Simulation summary

compound; case; functional; result
third transition state in the aqueous cleavage of the Si-N bond of Si(NHSiH3)3-NH2 (a cluster model of silicon nitride) by water (helped by acetic acid); "3 further explicit waters, etchant at 1 mol/L, associative path; at this point: Si-N breaks"; B3LYP-D4/C-PCM; "Si–N distance to the leaving group 2.512 Å; abs(ν_imag) 103 cm^-1"
the gas-phase reaction Si(CH3)3(OCH3) + Si(NH2)4 → Si(CH3)3(NH2) + Si(NH2)3(OCH3); "second reactant: a molecular model of an amino group; surface modeled: silicon nitride"; ωB97X-D3(BJ); "new Si–N bond length in the first product 1.73 Å; first-product Mayer bond order for the newly created Si–N bond 1.15; charge on Si in the first product from Hirshfeld population analysis 0.41 e; r(Si–O) for the bond formed in the second product 1.65 Å; Mayer bond order of the new Si-O bond in the second product 1.14; Hirshfeld (stockholder) charge on the second product's Si atom 0.49 e"
the second intermediate in the aqueous cleavage of the Si-N bond of Si(NH2)3-NHSi(CH3)3 (a cluster model of SiCN) by water; "3 further explicit waters, in pure water, associative path; at this point: adduct"; B3LYP-D4/C-PCM; "Si–N distance to the leaving group 1.984 Å; new Si–O bond length 1.648 Å; ∠(new ligand–central atom–leaving group) 94 degrees"
first activated complex in the rupture of the Si–N bond of Si(NHSiH3)2(OH)–NHSiH3 (a cluster mimicking silicon nitride) by H2PO4⁻ in aqueous medium; "3 further explicit waters, etchant at 1 mol/L, associative path; at this point: Si-O forms and H transfer"; B3LYP-D4/C-PCM; "Si–N distance to the leaving group 1.735 Å; abs(ν_imag) 732 cm^-1; incipient Si–O bond length 1.961 Å; angle of the bond being formed to the leaving-group bond 84 degrees"